DFT results

1. Mg3SeS2 [Immm]: r2SCAN+rVV10 incompressibility 76 GPa
2. TiBiNaO4(0 1 0) [Pca2_1]: HSE06, as a correction to r2SCAN+rVV10 ionization energy (HSE06) 5.54 eV, depth of the HSE06 conduction band minimum below the vacuum level 1.67 eV
3. ordered TiGe1.5Si0.5 [Pmma]: r²SCAN mass density 6.06 g/cm³, energy relative to the most stable decomposition products 54 meV/atom, cohesive energy E_c 4.71 eV/atom, N(E_F) 0.24 per eV per atom
4. BeCu2GeS4 [I-4]: r²SCAN magnetic moment 0.00 μB/atom
5. Ba3Ca5Te8 [R-3m]: r2SCAN+rVV10 formation energy -1.96 eV/atom
6. Ni24OsSi7 [Pm-3m]: r²SCAN incompressibility 242 GPa
7. Bi3Co [P2_1/c]: r2SCAN+rVV10 maximum on-site magnetic moment 0.61 μ_B, μ_0M_s 0.00 T, magnitude of the spin polarisation of the Fermi-level density of states 0.00 %, min(E_non-FM) − E_FM -5 meV per magnetic atom
8. ordered Ge0.75Si0.25O2 [C2/m]: r²SCAN incompressibility 266 GPa